Computed values

Q: What does DFT-PBE give for VNbO4 (#109)?
A: The calculated bandgap energy is 0.00 eV.

Q: What does DFT-PBEsol give for MoSiC2 (#156) (P3m1 order with 25% unlike pairs)?
A: The calculated bandgap energy is 0.00 eV.

Q: What does GW (G0W0 from PBE) give for Al4PAs3 (#25) (+2% biaxial strain in the (001) plane)?
A: The calculated bandgap energy is 1.82 eV.

Q: What does DFT-PBE give for La2YLuO6 (P3m1) (P3m1 order with 20% unlike pairs)?
A: The calculated bandgap energy is 3.45 eV.

Task: estimate the rev-vdW-DF2 result for SnSi2 (P6/mmm).
Answer: calculated bandgap energy 0.00 eV

Q: What does DFT (LDA) give for CuCo2GaO4 (#12) (+2.4% biaxial strain in the (100) plane)?
A: The calculated bandgap energy is 0.00 eV.

Q: What does DFT-PBEsol give for Ta3Nb3CN2 (P3m1)?
A: The calculated bandgap energy is 0.00 eV.

Q: What does DFT-PBE give for Ti7Nb2 (#187) (+1.6% uniaxial strain along [0001])?
A: The calculated bandgap energy is 0.00 eV.